Calculations on trigonal PbCuNiF6 (space group P-31c) with r2SCAN+U yield an E(VB) − E(VB−1) in the spin channel of the valence-band maximum of 0.00 eV.
Calculations on orthorhombic YGe3 (space group Cmcm) with r2SCAN yield a stiffness matrix element C11 of 138 GPa, a stiffness matrix element C12 of 42.5 GPa, a stiffness matrix element C13 of 50.2 GPa, a stiffness matrix element C22 of 150 GPa, a stiffness matrix element C23 of 47.1 GPa and a stiffness matrix element C33 of 158 GPa.
With r2SCAN, we obtain for tetragonal MgAl2GeN4 (space group I-42m) a m*_DOS (electrons) of 0.35 m0, an effective density of states for electrons at room temperature of 5.2e+18 cm^-3, an E_CB2 − E_CB1 of 0.11 eV, a hole effective mass mp* of 2.0 m0, a valence band DOS mass of 6.4 m0 and a valence band effective density of states Nv at room temperature of 4.1e+20 cm^-3.
With r2SCAN shifted to the HSE06 gap, we obtain for trigonal SrRuOsO6 (space group P312) a computed absorption onset energy minus bandgap of 0.41 eV, a photon energy hν at the 10 per micron onset of direct absorption of 1.83 eV and an ideal solar cell efficiency for a 0.5 μm thick absorber with direct absorption only of 22.8 %.
Calculations on hexagonal Rb3AuPo (space group P6_3/m) with r2SCAN+rVV10 yield a width of the photon-energy range with hyperbolic dispersion of 1.10 eV and a mean imaginary part of the interband dielectric function from 800 to 2500 nm of 0.67.
With r2SCAN+rVV10, we obtain for monoclinic C3H9Cl3N2Si (space group P2_1/c) a number of 2p electrons per nitrogen atom in filled states of 3.3, an occupied N 2p band center relative to the valence band maximum of -3.70 eV, a number of 1s electrons per hydrogen atom in filled states of 0.7, an occupied H 1s band center relative to the valence band maximum of -4.88 eV, a number of 3p electrons per silicon atom in filled states of 1.2 and an occupied Si 3p band center relative to the valence band maximum of -5.12 eV.
With r2SCAN+rVV10, we obtain for (NH4)2Pd(C2O4)2·2H2O (space group P21/c) a heat of formation of -0.91 eV/atom.
With r2SCAN+U+rVV10, we obtain for orthorhombic KMnBr3 (space group Pnma) a B0 of 25 GPa.
Calculations on rhombohedral CaAg8Te6 (space group R-3) with r2SCAN+rVV10 yield a stiffness matrix element C15 of 0.7 GPa.
With r2SCAN, we obtain for tetragonal MgMnRu2C (space group P4/mmm) an intensity reflection coefficient at 450 nm of 50 %, an intensity reflection coefficient at 550 nm of 48 %, an intensity reflection coefficient at 633 nm of 50 % and an intensity reflection coefficient at 650 nm of 51 %.
With r2SCAN, we obtain for trigonal TiMo3Ga2C2 (space group P3m1) a mean imaginary part of the interband dielectric function from 800 to 2500 nm of 32.
With r2SCAN, we obtain for Zr2PdPt (space group Pmn21) a density of states at the Fermi level with spin-orbit coupling of 0.64 per eV per atom.
Calculations on triclinic FePtCl6·6H2O (space group P-1) with r2SCAN+U+rVV10 yield a number of 1s electrons per hydrogen atom in filled states of 0.4, an occupied H 1s band center relative to the valence band maximum of -8.79 eV, a number of 3p electrons per chlorine atom in filled states of 5.4 and an occupied Cl 3p band center relative to the valence band maximum of -3.48 eV.
With r2SCAN+rVV10, we obtain for monoclinic C12H10CuN2O6 (space group Cc) an electron effective mass m* of 21.00 m0.
With r2SCAN+rVV10 shifted to the HSE06 gap, we obtain for monoclinic C14H15N3 (space group Cc) a photon energy hν at the 1 per micron onset of direct absorption of 4.42 eV, a computed absorption onset energy minus bandgap of 0.05 eV, a photon energy hν at the 10 per micron onset of direct absorption of 4.46 eV, an α_direct at λ = 589 nm of 0.00 per μm and an ideal solar cell efficiency for a 0.5 μm thick absorber with direct absorption only of 0.0 %.
Calculations on rhombohedral CsAsP2O8 (space group R-3) with r2SCAN yield an energy separation ΔE to the next valence band of 0.00 eV.